Calculated properties

Task: estimate the LAK on r2SCAN geometries result for an H atom (of a hydroxyl; nearest O at 0.971 and 2.29 Å; its O has In at 2.23 Å (which has 6 O), In at 2.35 Å (6 O), In at 2.41 Å (6 O)) at interstitial H (charge +1; as a hydroxyl; nearest metals In at 2.5 Å, In at 2.6 Å, In at 2.6 Å, In at 2.9 Å and In at 3.1 Å) in amorphous 10:1:1 indium-gallium-zinc oxide (remark: such values missed their lab check, which had only other elements; a learned potential made the glass).
Answer: ²H QCC (C_Q) 0.281 MHz and electric field gradient asymmetry parameter 0.04

Task: estimate the PBEsol on HSE06 geometries result for Cr on the Ga site (Cr(Ga)) in IGZO (InGaZnO4) in P2/m, No. 10 (Ga and Zn ordered in rows, charge +2, spin 1/2, about Cs symmetry, nucleus: In with 6 O at 2.13 to 2.27 Å, 3.61 Å from the atom with the most spin, mean of 2 alike) (remark: the sign means little, as η is near 1).
Answer: CQ(¹¹⁵In) 151 MHz